Computed values

r²SCAN run on W (space group Im-3m), ordered alloy with Se on 1 of 16 W sites, neutral W15Se cell of symmetry Pm-3m, in tension along [100], other stresses relaxed finished: ε_trans (⊥ load, ⊥ [010]) at ε_axial = +15% = -4.7 %, ε_trans (⊥ load, ⊥ [010]) at ε_axial = +16.2% = -5.2 %, ε_trans (⊥ load, ⊥ [010]) at ε_axial = +17.5% = -5.7 %